Simulation summary

Formula & Symmetry & Functional & net magnetization [μB per atom] \\
\hline
lanthanum niobium oxide LaNb$_3$O$_9$ & Pnma, orthorhombic & r²SCAN & 0.0 \\